Calculated properties

Sr₃SnSe₄ (space group I4̄3m)
functional: r2SCAN+rVV10
hydrogenic acceptor binding energy: 29.42 meV
effective Bohr radius of a hydrogenic acceptor: 9.6 Å
static relative permittivity εr screening a point charge: 27.0

NaMgAlH₆ (space group R3)
functional: r2SCAN meta-GGA
hydrogenic acceptor binding energy: 252.73 meV
effective Bohr radius of a hydrogenic acceptor: 3.0 Å
hydrogenic donor binding energy: 61.79 meV
effective Bohr radius of a hydrogenic donor: 11.8 Å
static relative permittivity εr screening a point charge: 9.9

gallium oxide hydroxide (space group P2₁/c)
functional: r2SCAN meta-GGA
hydrogenic acceptor binding energy: 134.21 meV
effective Bohr radius of a hydrogenic acceptor: 2.5 Å
hydrogenic donor binding energy: 10.97 meV
effective Bohr radius of a hydrogenic donor: 29.5 Å
static relative permittivity εr screening a point charge: 22.7

rock-salt sodium hydride
functional: r2SCAN meta-GGA
hydrogenic acceptor binding energy: 530.29 meV
effective Bohr radius of a hydrogenic acceptor: 1.8 Å
hydrogenic donor binding energy: 149.98 meV
effective Bohr radius of a hydrogenic donor: 5.5 Å
static relative permittivity εr screening a point charge: 8.6